Task: estimate the HSE06 result for orthorhombic Sn2GeO6 in Pbcn.
Answer: calculated E_gap 3.2 eV

Task: estimate the r²SCAN+U result for VSbO5 in P212121.
Answer: mean atomic volume 15 Å³/atom

Q: What does RPBE give for the (311) surface of C54 TiGe2 in Fddd (slab: large)?
A: The E_ads(H) from RPBE is 0.05 eV, the E_ads(N) from RPBE is -0.59 eV and the difference in energy of adsorption (H minus N) at the GGA-RPBE level is 0.64 eV.

Task: estimate the r2SCAN result for cubic La4CuSb4 in P-43m.
Answer: net magnetic moment μ 0.0 μB per atom

Q: What does r2SCAN give for rhombohedral Mg2RuZn3 in R-3m?
A: The heat of formation is -0.2 eV/atom.

Q: What does r²SCAN+rVV10 give for triclinic GdSnI8O23Cl in P1?
A: The heat of formation is -0.7 eV/atom.

Task: estimate the r²SCAN+rVV10 result for CsZr3Te2 in P4/nmm.
Answer: E_exfol 12.8 meV/Å^2

Task: estimate the HSEsol result for CsAuTe in Pmma.
Answer: calculated minimum vertical gap between the valence and conduction bands 1.71 eV, calculated band gap including spin-orbit coupling 1.57 eV, ρ 6.49 g cm⁻³ and formation energy ΔE_cp relative to the most competing phases -50 meV atom⁻¹